Calculated properties

[r2SCAN meta-GGA] hexagonal Mg2PtIn (P63/mmc, No. 194): reflectance dip wavelength = 410 nm, dip reflectance = 42 %
[r2SCAN meta-GGA] Y2Cu3Au (Imm2): reflectance dip wavelength = 390 nm, dip reflectance = 39 %
[r2SCAN meta-GGA] tetragonal YPt9Sn2 (P4/mmm, No. 123): reflectance dip wavelength = 700 nm, dip reflectance = 53 %
[r2SCAN meta-GGA] antiperovskite Mn3PdN (Pm-3m): reflectance dip wavelength = 480 nm, dip reflectance = 40 %
[r2SCAN meta-GGA] hexagonal LaMgPt (P-62m, No. 189): reflectance dip wavelength = 410 nm, dip reflectance = 33 %
[r2SCAN meta-GGA] orthorhombic Hf6Ru5Rh (Immm, No. 71): reflectance dip wavelength = 460 nm, dip reflectance = 42 %
[r2SCAN+rVV10] rhombohedral CaScTe2 (R-3m, No. 166): reflectance dip wavelength = 740 nm, dip reflectance = 16 %
[r2SCAN meta-GGA] rhombohedral CaSc3Au4 (R-3m, No. 166): reflectance dip wavelength = 510 nm, dip reflectance = 30 %
[r2SCAN meta-GGA] cubic Au4BiSb (F-43m, No. 216): reflectance dip wavelength = 610 nm, dip reflectance = 50 %
[r2SCAN meta-GGA] TiIr (Pm-3m): reflectance dip wavelength = 700 nm, dip reflectance = 41 %
[r2SCAN meta-GGA] cubic Sc6Mg2N (Fm-3m, No. 225): reflectance dip wavelength = 460 nm, dip reflectance = 38 %
[r2SCAN meta-GGA] rhombohedral Y3HfRu4 (R-3m, No. 166): reflectance dip wavelength = 420 nm, dip reflectance = 35 %
[r2SCAN meta-GGA] rhombohedral SrAgAl2 (R3m, No. 160): reflectance dip wavelength = 570 nm, dip reflectance = 40 %
[r2SCAN meta-GGA] tetragonal La2Sc2Ge2C (I4/mmm, No. 139): reflectance dip wavelength = 410 nm, dip reflectance = 37 %
[r2SCAN meta-GGA] tetragonal LaNiPtSn2 (P4/nmm, No. 129): reflectance dip wavelength = 440 nm, dip reflectance = 37 %
[r2SCAN meta-GGA] tetragonal ZrW4Mo5 (P4/mmm, No. 123): reflectance dip wavelength = 480 nm, dip reflectance = 52 %
[r2SCAN meta-GGA] hexagonal Sc4InGeC2 (P-6m2, No. 187): reflectance dip wavelength = 410 nm, dip reflectance = 36 %
[r2SCAN meta-GGA] ZrTiGa (P63/mmc): reflectance dip wavelength = 410 nm, dip reflectance = 46 %
[r2SCAN meta-GGA] tetragonal ordered YPd2Ga1.5Al0.5 (P-4m2, No. 115): reflectance dip wavelength = 420 nm, dip reflectance = 36 %
[r2SCAN meta-GGA] CaTi3Bi4 (Fmmm): reflectance dip wavelength = 420 nm, dip reflectance = 44 %
[r2SCAN meta-GGA] tetragonal Y3TiPd12 (P4/mmm, No. 123): reflectance dip wavelength = 580 nm, dip reflectance = 49 %
[r2SCAN meta-GGA] orthorhombic BaLa2ScO5 (Immm, No. 71): reflectance dip wavelength = 490 nm, dip reflectance = 11 %
[r2SCAN meta-GGA] tetragonal YMg4Ag5 (P4/mmm, No. 123): reflectance dip wavelength = 570 nm, dip reflectance = 60 %
[r2SCAN meta-GGA] Zr4Ru3Rh (Pmmm): reflectance dip wavelength = 540 nm, dip reflectance = 46 %